Cs2Ba2AsSb in No. 99 by r²SCAN -> theoretical smallest direct gap 1.324 eV
Y6WO12 in No. 148, under biaxial strain of +1.5% in the (11-20) plane by r²SCAN (remark: without LO-TO splitting) -> top optical phonon 783 cm⁻¹
Na3InI6 in R-3 by PET-OMAD-S (machine-learned potential) -> elastic constant C44 5.75 GPa, highest zone-centre vibration of the computed cell 146.1 cm⁻¹, Poisson's ratio (Hill average) 0.340, longitudinal speed of sound in a polycrystal 2.093 km/s, transverse speed of sound in a polycrystal 1.030 km/s, elastic Debye temperature 103.0 K
Ga4P3Sb in No. 156 by GGA-PBEsol (remark: without LO-TO splitting) -> top optical phonon 364 cm⁻¹